Relaxed structures from a DFT study of a neutral In atom on Si's site in clean Si(001)-2×1, with its top layer of P

They can include metastable forms, forms that only their symmetry keeps from distorting, and reference structures, such as a clean host or a free molecule. Many lattices were held, and may come from another functional. Learned potentials proposed many of the starting structures, and made any amorphous part.

A slab (32 H, 1 In, 16 P and 207 Si atoms, net moment 1 μB), relaxed in r2SCAN+rVV10 with the first 64 atoms held:
256
Lattice="15.3748 0 0 0 15.3748 0 0 0 32.5" pbc="T T F"
H 1.133 1.922 6
H 2.711 1.922 6
H 4.977 1.922 6
H 6.554 1.922 6
H 8.82 1.922 6
H 10.398 1.922 6
H 12.664 1.922 6
H 14.242 1.922 6
H 1.133 5.766 6
H 2.711 5.766 6
H 4.977 5.766 6
H 6.554 5.766 6
H 8.82 5.766 6
H 10.398 5.766 6
H 12.664 5.766 6
H 14.242 5.766 6
H 1.133 9.609 6
H 2.711 9.609 6
H 4.977 9.609 6
H 6.554 9.609 6
H 8.82 9.609 6
H 10.398 9.609 6
H 12.664 9.609 6
H 14.242 9.609 6
H 1.133 13.453 6
H 2.711 13.453 6
H 4.977 13.453 6
H 6.554 13.453 6
H 8.82 13.453 6
H 10.398 13.453 6
H 12.664 13.453 6
H 14.242 13.453 6
Si 0 1.922 6.968
Si 3.844 1.922 6.968
Si 7.687 1.922 6.968
Si 11.531 1.922 6.968
Si 0 5.766 6.968
Si 3.844 5.766 6.968
Si 7.687 5.766 6.968
Si 11.531 5.766 6.968
Si 0 9.609 6.968
Si 3.844 9.609 6.968
Si 7.687 9.609 6.968
Si 11.531 9.609 6.968
Si 0 13.453 6.968
Si 3.844 13.453 6.968
Si 7.687 13.453 6.968
Si 11.531 13.453 6.968
Si 0 0 8.327
Si 3.844 0 8.327
Si 7.687 0 8.327
Si 11.531 0 8.327
Si 0 3.844 8.327
Si 3.844 3.844 8.327
Si 7.687 3.844 8.327
Si 11.531 3.844 8.327
Si 0 7.687 8.327
Si 3.844 7.687 8.327
Si 7.687 7.687 8.327
Si 11.531 7.687 8.327
Si 0 11.531 8.327
Si 3.844 11.531 8.327
Si 7.687 11.531 8.327
Si 11.531 11.531 8.327
Si 1.922 0 9.678
Si 5.766 0 9.687
Si 9.609 0 9.678
Si 13.453 0 9.681
Si 1.922 3.843 9.679
Si 5.765 3.843 9.689
Si 9.609 3.843 9.679
Si 13.453 3.842 9.688
Si 1.922 7.687 9.679
Si 5.765 7.687 9.689
Si 9.609 7.687 9.679
Si 13.453 7.687 9.687
Si 1.922 11.531 9.679
Si 5.765 11.531 9.689
Si 9.609 11.531 9.679
Si 13.453 11.532 9.688
Si 1.923 1.92 11.032
Si 5.766 1.92 11.049
Si 9.609 1.92 11.031
Si 13.453 1.915 11.042
Si 1.923 5.765 11.032
Si 5.766 5.765 11.05
Si 9.609 5.765 11.032
Si 13.453 5.765 11.047
Si 1.923 9.609 11.031
Si 5.766 9.609 11.05
Si 9.609 9.609 11.031
Si 13.453 9.609 11.047
Si 1.923 13.454 11.032
Si 5.766 13.455 11.049
Si 9.609 13.454 11.031
Si 13.453 13.459 11.042
Si 0.008 1.915 12.392
Si 3.835 1.92 12.399
Si 7.697 1.92 12.398
Si 11.524 1.915 12.392
Si 0.01 5.764 12.396
Si 3.834 5.765 12.399
Si 7.698 5.765 12.399
Si 11.522 5.764 12.396
Si 0.01 9.609 12.396
Si 3.834 9.609 12.399
Si 7.698 9.609 12.398
Si 11.522 9.61 12.396
Si 0.008 13.459 12.392
Si 3.835 13.454 12.399
Si 7.697 13.454 12.398
Si 11.524 13.459 12.392
Si 0.011 3.835 13.745
Si 11.523 3.835 13.744
Si 0.011 11.539 13.744
Si 11.522 11.539 13.744
Si 0.019 -0.001 13.761
Si 3.83 0 13.761
Si 7.702 -0.001 13.76
Si 11.513 0 13.76
Si 3.829 3.842 13.756
Si 7.704 3.841 13.755
Si 0.017 7.687 13.754
Si 3.828 7.687 13.758
Si 7.704 7.687 13.757
Si 11.515 7.687 13.754
Si 3.829 11.533 13.756
Si 7.704 11.532 13.755
Si 5.766 0 15.089
Si 13.453 0 15.083
Si 1.912 3.832 15.133
Si 5.766 3.846 15.083
Si 9.622 3.831 15.131
Si 13.454 3.842 15.077
Si 1.92 7.687 15.148
Si 5.766 7.687 15.082
Si 9.612 7.686 15.147
Si 13.453 7.687 15.078
Si 1.911 11.542 15.132
Si 5.767 11.528 15.083
Si 9.621 11.541 15.132
Si 13.454 11.532 15.076
Si 1.927 0 15.157
Si 9.606 -0.001 15.156
Si 5.766 1.925 16.43
Si 13.454 1.923 16.425
Si 5.766 5.766 16.427
Si 13.454 5.764 16.422
Si 5.766 9.608 16.427
Si 13.453 9.61 16.422
Si 5.767 13.448 16.43
Si 13.453 13.451 16.424
Si 1.928 1.925 16.526
Si 9.605 1.924 16.525
Si 1.912 5.746 16.499
Si 9.621 5.745 16.497
Si 1.911 9.629 16.498
Si 9.621 9.627 16.498
Si 1.928 13.449 16.525
Si 9.604 13.448 16.525
Si 3.902 1.931 17.845
Si 7.631 1.93 17.845
Si 11.581 1.924 17.83
Si 15.326 1.926 17.83
Si 3.871 5.759 17.805
Si 7.663 5.755 17.803
Si 11.583 5.767 17.827
Si 15.325 5.769 17.827
Si 3.87 9.617 17.803
Si 7.662 9.615 17.804
Si 11.583 9.605 17.827
Si 15.324 9.607 17.826
Si 3.902 13.443 17.844
Si 7.632 13.442 17.845
Si 11.581 13.448 17.83
Si 15.326 13.449 17.83
Si 3.829 7.69 19.108
Si 7.708 7.684 19.106
Si 3.928 0 19.194
Si 11.605 -0.001 19.182
Si 15.303 -0.001 19.183
Si 11.606 3.848 19.188
Si 15.303 3.849 19.188
Si 3.931 3.86 19.203
Si 7.604 3.857 19.203
Si 11.622 7.686 19.195
Si 15.287 7.687 19.195
Si 3.93 11.516 19.203
Si 7.603 11.514 19.203
Si 11.604 11.525 19.188
Si 15.302 11.526 19.187
Si 7.607 15.373 19.194
Si 1.925 0 20.388
Si 9.609 -0.001 20.39
Si 1.926 3.854 20.394
Si 9.608 3.851 20.393
Si 1.904 7.69 20.378
Si 9.632 7.685 20.38
Si 1.925 11.523 20.392
Si 9.607 11.52 20.394
Si 5.767 -0.001 20.719
Si 13.454 -0.001 20.686
Si 5.767 3.842 20.746
Si 13.454 3.846 20.693
Si 13.454 7.687 20.689
Si 5.766 11.531 20.745
Si 13.453 11.528 20.692
In 5.77 7.686 20.761
Si 1.922 1.925 21.666
Si 9.612 1.924 21.667
Si 1.948 5.774 21.681
Si 9.587 5.77 21.683
Si 1.946 9.604 21.682
Si 9.586 9.6 21.683
Si 1.922 13.449 21.666
Si 9.612 13.448 21.667
Si 5.768 1.911 22.133
Si 13.454 1.918 22.105
Si 13.454 5.769 22.109
Si 13.454 9.605 22.109
Si 5.766 13.462 22.134
Si 13.453 13.456 22.105
Si 5.769 5.639 22.303
Si 5.765 9.735 22.302
Si 0.209 1.917 23.221
Si 3.616 1.923 23.244
Si 7.919 1.925 23.246
Si 11.325 1.919 23.223
Si 0.217 5.771 23.221
Si 11.318 5.764 23.221
Si 0.216 9.61 23.221
Si 11.317 9.605 23.222
Si 3.615 13.448 23.245
Si 7.918 13.449 23.246
Si 0.209 13.454 23.222
Si 11.325 13.455 23.224
Si 3.614 5.738 23.302
Si 7.923 5.729 23.306
Si 3.611 9.646 23.303
Si 7.919 9.637 23.303
P 0.764 -0.001 24.484
P 3.047 -0.001 24.492
P 8.483 -0.001 24.492
P 10.765 0 24.487
P 0.732 3.833 24.491
P 3.004 3.819 24.527
P 8.533 3.815 24.539
P 10.81 3.833 24.496
P 0.756 7.689 24.498
P 3.04 7.69 24.544
P 8.492 7.685 24.545
P 10.776 7.685 24.501
P 0.728 11.542 24.498
P 10.806 11.54 24.493
P 3.005 11.558 24.537
P 8.533 11.555 24.531

A slab (32 H, 1 In, 16 P and 207 Si atoms, net moment 1 μB), relaxed in r2SCAN+rVV10 with the first 64 atoms held:
256
Lattice="15.3748 0 0 0 15.3748 0 0 0 32.5" pbc="T T F"
H 1.133 1.922 6
H 2.711 1.922 6
H 4.977 1.922 6
H 6.554 1.922 6
H 8.82 1.922 6
H 10.398 1.922 6
H 12.664 1.922 6
H 14.242 1.922 6
H 1.133 5.766 6
H 2.711 5.766 6
H 4.977 5.766 6
H 6.554 5.766 6
H 8.82 5.766 6
H 10.398 5.766 6
H 12.664 5.766 6
H 14.242 5.766 6
H 1.133 9.609 6
H 2.711 9.609 6
H 4.977 9.609 6
H 6.554 9.609 6
H 8.82 9.609 6
H 10.398 9.609 6
H 12.664 9.609 6
H 14.242 9.609 6
H 1.133 13.453 6
H 2.711 13.453 6
H 4.977 13.453 6
H 6.554 13.453 6
H 8.82 13.453 6
H 10.398 13.453 6
H 12.664 13.453 6
H 14.242 13.453 6
Si 0 1.922 6.968
Si 3.844 1.922 6.968
Si 7.687 1.922 6.968
Si 11.531 1.922 6.968
Si 0 5.766 6.968
Si 3.844 5.766 6.968
Si 7.687 5.766 6.968
Si 11.531 5.766 6.968
Si 0 9.609 6.968
Si 3.844 9.609 6.968
Si 7.687 9.609 6.968
Si 11.531 9.609 6.968
Si 0 13.453 6.968
Si 3.844 13.453 6.968
Si 7.687 13.453 6.968
Si 11.531 13.453 6.968
Si 0 0 8.327
Si 3.844 0 8.327
Si 7.687 0 8.327
Si 11.531 0 8.327
Si 0 3.844 8.327
Si 3.844 3.844 8.327
Si 7.687 3.844 8.327
Si 11.531 3.844 8.327
Si 0 7.687 8.327
Si 3.844 7.687 8.327
Si 7.687 7.687 8.327
Si 11.531 7.687 8.327
Si 0 11.531 8.327
Si 3.844 11.531 8.327
Si 7.687 11.531 8.327
Si 11.531 11.531 8.327
Si 1.922 0 9.671
Si 5.766 0 9.688
Si 9.61 0 9.677
Si 13.452 0 9.688
Si 1.922 3.844 9.677
Si 5.765 3.844 9.689
Si 9.609 3.844 9.678
Si 13.453 3.844 9.689
Si 1.922 7.687 9.677
Si 5.765 7.688 9.689
Si 9.609 7.688 9.678
Si 13.453 7.687 9.689
Si 1.922 11.53 9.677
Si 5.765 11.531 9.689
Si 9.609 11.531 9.678
Si 13.453 11.531 9.689
Si 1.921 1.917 11.022
Si 5.766 1.922 11.05
Si 9.609 1.921 11.029
Si 1.921 5.767 11.03
Si 9.609 5.766 11.032
Si 1.921 9.608 11.03
Si 9.609 9.609 11.032
Si 1.921 13.457 11.022
Si 5.766 13.454 11.05
Si 9.609 13.454 11.029
Si 13.452 13.453 11.05
Si 13.452 1.921 11.05
Si 5.765 5.766 11.051
Si 13.452 5.765 11.051
Si 5.765 9.61 11.05
Si 13.452 9.609 11.051
Si 0.015 1.916 12.391
Si 3.827 1.916 12.389
Si 7.7 1.922 12.397
Si 11.518 1.922 12.398
Si 0.011 5.766 12.398
Si 3.83 5.766 12.397
Si 7.698 5.766 12.399
Si 11.519 5.766 12.4
Si 0.011 9.609 12.398
Si 3.83 9.609 12.397
Si 7.698 9.609 12.399
Si 11.519 9.609 12.4
Si 0.015 13.458 12.391
Si 3.828 13.46 12.389
Si 7.7 13.454 12.397
Si 11.518 13.454 12.397
Si 0.025 3.836 13.745
Si 3.815 3.836 13.743
Si 0.025 11.538 13.745
Si 3.814 11.54 13.742
Si 0.017 0 13.756
Si 3.825 0.001 13.756
Si 7.705 0 13.757
Si 11.512 0 13.757
Si 7.705 3.843 13.756
Si 11.511 3.843 13.756
Si 0.016 7.687 13.76
Si 3.824 7.688 13.759
Si 7.702 7.688 13.759
Si 11.512 7.688 13.759
Si 7.705 11.533 13.756
Si 11.51 11.533 13.756
Si 5.764 0 15.079
Si 13.452 0 15.078
Si 5.751 3.829 15.055
Si 13.462 3.83 15.059
Si 5.763 7.688 15.082
Si 13.45 7.688 15.083
Si 5.751 11.546 15.055
Si 13.462 11.546 15.059
Si 1.921 0 15.153
Si 9.608 0 15.154
Si 1.921 3.843 15.152
Si 9.608 3.849 15.158
Si 1.92 7.688 15.157
Si 9.607 7.688 15.154
Si 1.921 11.533 15.151
Si 9.607 11.526 15.157
Si 5.763 1.922 16.419
Si 13.452 1.922 16.42
Si 5.748 5.741 16.396
Si 13.464 5.743 16.399
Si 5.747 9.635 16.396
Si 13.464 9.633 16.4
Si 5.762 13.453 16.419
Si 13.451 13.454 16.42
Si 1.921 1.922 16.527
Si 9.607 1.924 16.527
Si 1.92 5.764 16.53
Si 9.605 5.772 16.534
Si 1.919 9.612 16.53
Si 9.605 9.604 16.534
Si 1.92 13.454 16.527
Si 9.607 13.451 16.527
Si 3.898 1.923 17.833
Si 7.628 1.926 17.834
Si 11.585 1.926 17.833
Si 15.317 1.922 17.833
Si 3.9 5.764 17.834
Si 7.601 5.752 17.81
Si 11.607 5.753 17.813
Si 15.314 5.765 17.834
Si 3.899 9.611 17.833
Si 7.601 9.624 17.81
Si 11.606 9.624 17.813
Si 15.313 9.611 17.834
Si 7.628 13.449 17.834
Si 3.898 13.453 17.833
Si 11.585 13.45 17.833
Si 15.316 13.454 17.833
Si 7.434 7.688 19.09
Si 11.778 7.688 19.095
Si 3.92 0 19.192
Si 7.604 0 19.189
Si 11.608 0.001 19.189
Si 15.291 0.001 19.193
Si 3.92 3.843 19.195
Si 7.606 3.846 19.198
Si 11.604 3.845 19.197
Si 15.291 3.842 19.194
Si 3.907 7.688 19.197
Si 15.302 7.688 19.198
Si 3.919 11.533 19.194
Si 7.606 11.53 19.198
Si 11.604 11.532 19.198
Si 15.291 11.533 19.195
In 9.601 7.688 20.343
Si 1.918 0.001 20.387
Si 9.606 0 20.384
Si 1.918 3.843 20.389
Si 9.605 3.791 20.405
Si 1.918 7.688 20.38
Si 1.918 11.534 20.388
Si 9.604 11.584 20.406
Si 5.763 0 20.709
Si 13.447 0.001 20.708
Si 5.763 3.839 20.712
Si 13.447 3.839 20.71
Si 5.727 7.688 20.718
Si 13.483 7.688 20.721
Si 5.763 11.536 20.711
Si 13.446 11.537 20.711
Si 1.917 1.921 21.672
Si 9.605 1.89 21.683
Si 9.611 5.654 21.727
Si 1.917 5.767 21.667
Si 1.917 9.609 21.667
Si 9.61 9.722 21.727
Si 1.916 13.455 21.672
Si 9.605 13.485 21.683
Si 5.761 1.919 22.136
Si 13.444 1.919 22.135
Si 5.763 5.759 22.138
Si 13.446 5.758 22.138
Si 5.763 9.616 22.137
Si 13.446 9.619 22.138
Si 5.76 13.456 22.136
Si 13.444 13.457 22.136
Si 0.216 1.919 23.24
Si 3.615 1.919 23.242
Si 0.218 5.761 23.237
Si 3.615 5.761 23.237
Si 0.218 9.616 23.237
Si 3.615 9.615 23.237
Si 0.215 13.458 23.239
Si 3.614 13.457 23.242
Si 7.904 1.898 23.256
Si 11.302 1.899 23.259
Si 7.906 5.704 23.272
Si 11.308 5.698 23.275
Si 7.905 9.672 23.273
Si 11.307 9.678 23.276
Si 7.904 13.478 23.256
Si 11.302 13.477 23.259
P 8.487 7.688 24.439
P 10.726 7.688 24.433
P 0.764 0.001 24.515
P 3.061 0.001 24.517
P 8.452 0.001 24.539
P 10.751 0 24.541
P 0.768 3.841 24.511
P 3.063 3.842 24.513
P 0.768 7.688 24.505
P 3.061 7.688 24.506
P 0.766 11.535 24.511
P 3.061 11.534 24.512
P 8.465 3.783 24.561
P 10.744 3.78 24.568
P 8.465 11.594 24.561
P 10.745 11.596 24.569

A slab (32 H, 1 In, 16 P and 207 Si atoms, net moment 1 μB), relaxed in r2SCAN+rVV10 with the first 64 atoms held:
256
Lattice="15.3748 0 0 0 15.3748 0 0 0 32.5" pbc="T T F"
H 1.133 1.922 6
H 2.711 1.922 6
H 4.977 1.922 6
H 6.554 1.922 6
H 8.82 1.922 6
H 10.398 1.922 6
H 12.664 1.922 6
H 14.242 1.922 6
H 1.133 5.766 6
H 2.711 5.766 6
H 4.977 5.766 6
H 6.554 5.766 6
H 8.82 5.766 6
H 10.398 5.766 6
H 12.664 5.766 6
H 14.242 5.766 6
H 1.133 9.609 6
H 2.711 9.609 6
H 4.977 9.609 6
H 6.554 9.609 6
H 8.82 9.609 6
H 10.398 9.609 6
H 12.664 9.609 6
H 14.242 9.609 6
H 1.133 13.453 6
H 2.711 13.453 6
H 4.977 13.453 6
H 6.554 13.453 6
H 8.82 13.453 6
H 10.398 13.453 6
H 12.664 13.453 6
H 14.242 13.453 6
Si 0 1.922 6.968
Si 3.844 1.922 6.968
Si 7.687 1.922 6.968
Si 11.531 1.922 6.968
Si 0 5.766 6.968
Si 3.844 5.766 6.968
Si 7.687 5.766 6.968
Si 11.531 5.766 6.968
Si 0 9.609 6.968
Si 3.844 9.609 6.968
Si 7.687 9.609 6.968
Si 11.531 9.609 6.968
Si 0 13.453 6.968
Si 3.844 13.453 6.968
Si 7.687 13.453 6.968
Si 11.531 13.453 6.968
Si 0 0 8.327
Si 3.844 0 8.327
Si 7.687 0 8.327
Si 11.531 0 8.327
Si 0 3.844 8.327
Si 3.844 3.844 8.327
Si 7.687 3.844 8.327
Si 11.531 3.844 8.327
Si 0 7.687 8.327
Si 3.844 7.687 8.327
Si 7.687 7.687 8.327
Si 11.531 7.687 8.327
Si 0 11.531 8.327
Si 3.844 11.531 8.327
Si 7.687 11.531 8.327
Si 11.531 11.531 8.327
Si 5.765 -0.001 9.688
Si 9.608 -0.001 9.678
Si 1.922 3.843 9.679
Si 5.765 3.843 9.689
Si 9.609 3.843 9.679
Si 13.454 3.843 9.688
Si 1.922 7.687 9.679
Si 5.765 7.688 9.689
Si 9.609 7.688 9.679
Si 13.454 7.688 9.688
Si 1.921 11.535 9.676
Si 5.765 11.531 9.689
Si 9.608 11.532 9.678
Si 13.456 11.536 9.684
Si 1.921 15.371 9.676
Si 13.456 15.369 9.684
Si 1.916 1.917 11.025
Si 5.766 1.92 11.05
Si 9.608 1.92 11.029
Si 13.461 1.914 11.039
Si 1.923 5.765 11.034
Si 9.611 5.765 11.031
Si 13.455 5.765 11.048
Si 1.916 9.614 11.025
Si 5.766 9.611 11.05
Si 9.608 9.611 11.03
Si 13.461 9.617 11.038
Si 1.92 13.453 11.034
Si 9.607 13.453 11.034
Si 5.767 5.765 11.05
Si 5.764 13.452 11.052
Si 13.45 13.453 11.051
Si 0.011 1.92 12.398
Si 3.825 1.908 12.387
Si 7.698 1.923 12.4
Si 11.532 1.907 12.378
Si 0.012 5.765 12.402
Si 3.836 5.764 12.403
Si 7.699 5.765 12.399
Si 11.523 5.766 12.396
Si 0.011 9.611 12.398
Si 3.826 9.621 12.388
Si 7.698 9.608 12.401
Si 11.532 9.624 12.378
Si 0.008 13.453 12.4
Si 3.831 13.452 12.401
Si 7.696 13.453 12.401
Si 11.517 13.453 12.401
Si 3.811 3.826 13.742
Si 11.529 3.821 13.726
Si 3.812 7.703 13.742
Si 11.53 7.71 13.726
Si 0.013 -0.001 13.759
Si 7.7 0.001 13.76
Si 11.509 0.001 13.757
Si 0.018 3.841 13.759
Si 7.71 3.845 13.759
Si 0.018 7.69 13.758
Si 7.711 7.685 13.759
Si 0.013 11.532 13.759
Si 3.822 11.532 13.761
Si 7.7 11.53 13.76
Si 11.51 11.53 13.757
Si 3.822 15.373 13.76
Si 5.761 0 15.084
Si 13.448 0 15.08
Si 5.753 3.819 15.062
Si 9.642 3.829 15.12
Si 13.451 3.841 15.075
Si 5.755 7.707 15.064
Si 9.643 7.702 15.12
Si 13.452 7.69 15.075
Si 5.761 11.529 15.085
Si 13.448 11.531 15.08
Si 1.916 -0.001 15.155
Si 9.604 0.004 15.155
Si 1.921 3.842 15.159
Si 1.921 7.687 15.158
Si 1.916 11.531 15.155
Si 9.604 11.527 15.156
Si 5.601 5.762 16.319
Si 5.759 1.917 16.436
Si 13.445 1.922 16.423
Si 9.723 5.766 16.421
Si 13.47 5.766 16.418
Si 5.76 9.612 16.437
Si 13.445 9.609 16.423
Si 5.758 13.452 16.427
Si 13.445 13.453 16.424
Si 1.914 1.919 16.531
Si 9.598 1.928 16.529
Si 1.901 5.765 16.536
Si 1.914 9.61 16.53
Si 9.598 9.603 16.529
Si 1.914 13.452 16.53
Si 9.601 13.453 16.525
Si 3.888 1.92 17.84
Si 11.576 1.92 17.83
Si 15.309 1.921 17.835
Si 3.864 5.765 17.847
Si 11.61 5.766 17.813
Si 15.313 5.765 17.838
Si 3.888 9.61 17.84
Si 11.575 9.611 17.831
Si 15.31 9.609 17.835
Si 3.89 13.453 17.838
Si 7.625 13.452 17.837
Si 11.576 13.453 17.832
Si 15.31 13.452 17.835
Si 7.627 1.879 17.854
In 7.646 5.765 17.857
Si 7.627 9.65 17.855
Si 3.91 -0.002 19.2
Si 11.597 0 19.19
Si 15.285 0 19.196
Si 3.914 3.837 19.204
Si 11.588 3.847 19.179
Si 15.284 3.842 19.196
Si 3.915 7.694 19.204
Si 11.587 7.684 19.18
Si 15.283 7.688 19.197
Si 3.91 11.533 19.2
Si 11.597 11.531 19.19
Si 15.286 11.531 19.195
Si 7.595 11.556 19.198
Si 7.595 15.347 19.198
Si 7.555 3.702 19.29
Si 7.558 7.825 19.29
Si 1.909 -0.001 20.395
Si 9.599 -0.001 20.392
Si 1.909 3.839 20.395
Si 9.6 3.827 20.405
Si 1.909 7.691 20.395
Si 9.6 7.71 20.407
Si 1.909 11.532 20.395
Si 9.599 11.534 20.392
Si 13.437 -0.001 20.705
Si 13.429 3.842 20.7
Si 13.429 7.689 20.701
Si 5.75 11.533 20.719
Si 13.438 11.532 20.705
Si 5.75 15.372 20.719
Si 5.728 3.803 20.762
Si 5.73 7.727 20.761
Si 1.911 1.919 21.683
Si 9.61 1.914 21.688
Si 1.909 5.765 21.675
Si 9.584 5.767 21.661
Si 1.911 9.612 21.683
Si 9.613 9.621 21.691
Si 1.904 13.453 21.68
Si 9.598 13.453 21.678
Si 13.438 1.922 22.125
Si 5.744 5.766 22.136
Si 13.434 5.766 22.119
Si 13.438 9.61 22.126
Si 5.741 13.452 22.141
Si 13.436 13.452 22.126
Si 5.723 1.898 22.177
Si 5.724 9.633 22.176
Si 0.2 1.918 23.239
Si 7.892 1.907 23.243
Si 0.2 5.765 23.234
Si 7.889 5.767 23.237
Si 11.291 5.767 23.23
Si 0.2 9.613 23.238
Si 7.893 9.625 23.244
Si 0.196 13.452 23.241
Si 7.893 13.452 23.242
Si 11.299 13.452 23.246
Si 3.589 1.9 23.277
Si 11.307 1.907 23.256
Si 3.602 5.765 23.25
Si 3.59 9.63 23.277
Si 11.307 9.627 23.259
Si 3.595 13.452 23.258
P 0.744 3.843 24.51
P 3.039 3.842 24.525
P 8.454 3.841 24.492
P 10.736 3.844 24.497
P 0.744 7.688 24.51
P 3.039 7.688 24.524
P 8.453 7.693 24.494
P 10.737 7.689 24.499
P 0.73 11.534 24.52
P 3.027 11.542 24.54
P 8.451 11.539 24.519
P 10.744 11.543 24.527
P 0.73 15.37 24.519
P 3.026 15.363 24.54
P 8.451 15.369 24.517
P 10.744 15.365 24.522
